Q: What does r2SCAN meta-GGA give for Ir-193 Moessbauer spectrometry of IrSn<sub>2</sub>Y<sub>3</sub> (Pnma)?
A: The isomer shift against Ir metal (Ir) is 0.92 mm/s.

Task: estimate the r²SCAN+rVV10 result for C<sub>8</sub>H<sub>26</sub>O<sub>4</sub>Pt<sub>2</sub> (P-1).
Answer: formation energy -0.3 eV per atom

Task: estimate the r2SCAN meta-GGA result for NpO<sub>12</sub>Pa<sub>3</sub>Rb<sub>4</sub> (Im-3m).
Answer: formation energy -3.3 eV per atom

Q: What does r2SCAN meta-GGA give for B<sub>2</sub>CuNi<sub>6</sub> (Immm)?
A: The width of hyperbolic range is 0.00 eV and the mean interband ε2 from 800 to 2500 nm is 59.

Q: What does r2SCAN meta-GGA give for NbFe4P2 (P42/mnm)?
A: The states at the Fermi level per eV per atom of its element (Nb 4d) is 0.67, the states at the Fermi level per eV per atom of its element (Fe 3d) is 0.69 and the states at the Fermi level per eV per atom of its element (P 3p) is 0.096.

Q: What does r2SCAN meta-GGA give for ScAg3In (Cmcm)?
A: The electrons per atom (filled shells, In 5p) is 2.9 and the band centre from the Fermi level (filled shells, In 5p) is -2.97 eV.

Task: estimate the r2SCAN meta-GGA result for Al<sub>2</sub>ZnZr<sub>3</sub> (P4/mmm).
Answer: colour CIELAB (L*) 75, colour CIELAB (a*) 2, colour CIELAB (b*) -1 and colour CIELAB (C*) 2

Task: estimate the r²SCAN+rVV10 result for Y5BiTe5 (C2/m).
Answer: formation energy -1.6 eV per atom